Simulation summary

ordered Sn0.5Ge0.5S2, two-dimensional (2D) nanosheet, -1% in-plane uniaxial strain perpendicular to the shortest lattice vector | DFT (PBE) | ionization potential 6.57 eV
SnPtSe4, two-dimensional (2D) nanosheet, under an in-plane biaxial strain of +1% | HSE06@PBE | ionization potential 6.01 eV
plumbous oxide, two-dimensional (2D) nanosheet | HSE06 hybrid DFT | ionization potential 5.29 eV
HfSSe, two-dimensional (2D) nanosheet, under an in-plane biaxial strain of +1% | DFT (PBEsol) | ionization potential 5.78 eV
Bi2Te2Se, two-dimensional (2D) nanosheet | PBE+D3 | ionization potential 5.35 eV
WSeTe, two-dimensional (2D) nanosheet, under an in-plane biaxial strain of +2.4% | r2SCAN meta-GGA (remark: doubtful) | ionization potential 5.51 eV
SnAsSe, two-dimensional (2D) nanosheet, at the lattice parameters of GeAsSe | r²SCAN+rVV10 | ionization potential 5.44 eV
lead monoselenide, two-dimensional (2D) nanosheet | WC | ionization potential 4.52 eV
ordered MoSe0.5S1.5, two-dimensional (2D) nanosheet | DFT (PBEsol) | ionization potential 5.80 eV
GeSb2Te4, sheet | DFT (PBEsol) (remark: doubtful) | ionization potential 4.51 eV
MoSeTe, sheet, +2.4% biaxial strain in its plane | DFT (PBE) (remark: doubtful) | ionization potential 5.49 eV
ScGe2SbS5, two-dimensional (2D) nanosheet | DFT (PBEsol) (remark: doubtful) | ionization potential 6.41 eV
In2Ga2SSe3, two-dimensional (2D) nanosheet, under an in-plane biaxial strain of +4.8% | r2SCAN meta-GGA (remark: doubtful) | ionization potential 6.09 eV
silicon monophosphide, two-dimensional (2D) nanosheet, under an in-plane biaxial strain of +2% | HSE06@PBE | ionization potential 6.11 eV
MnBi2S4, two-dimensional (2D) nanosheet, under an in-plane biaxial strain of -0.5% | AM05 | ionization potential 5.36 eV
InSbSeTe2, two-dimensional (2D) nanosheet | DFT (PBEsol) (remark: doubtful) | ionization potential 5.40 eV
Sb2AsPSe8, two-dimensional (2D) nanosheet | DFT (PBEsol) | ionization potential 5.21 eV
lead(II) selenite, two-dimensional (2D) nanosheet | HSE06@PBE | ionization potential 7.08 eV
BiIn2SbTe6, two-dimensional (2D) nanosheet, +2% uniaxial strain along the shortest lattice vector | SCAN | ionization potential 5.33 eV
InSe, sheet, +1.2% uniaxial strain in its plane, at right angles to a shortest lattice vector | DFT (PBE) | ionization potential 5.92 eV
germanium(II) selenide, two-dimensional (2D) nanosheet, under an in-plane biaxial strain of +1% | PW91 | ionization potential 4.88 eV
ordered GaSe0.5S0.5, two-dimensional (2D) nanosheet | DFT (PBE) (remark: doubtful) | ionization potential 6.14 eV
ordered In0.75Ga0.25Se, two-dimensional (2D) nanosheet, under an in-plane biaxial strain of +1% | DFT (PBEsol) (remark: doubtful) | ionization potential 5.86 eV
SnGeSeTe, two-dimensional (2D) nanosheet, -0.8% uniaxial strain along the shortest lattice vector | rSCAN (remark: doubtful) | ionization potential 4.03 eV